Simulation summary

clean GaN (11-20), neutral Sc atom on Ga's site, 1.14 nm² cell by HSE06-D3(BJ)//r2SCAN+rVV10 (remark: r2SCAN+rVV10 missed its lab check) -> segregation energy from the fifth atomic layer to the top atomic layer (negative if favourable) -0.52 eV, segregation energy from the fifth atomic layer to the second atomic layer (negative if favourable) -0.07 eV, segregation energy from the fifth atomic layer to the third atomic layer (negative if favourable) -0.02 eV, segregation energy from the fifth atomic layer to the fourth atomic layer (negative if favourable) 0.02 eV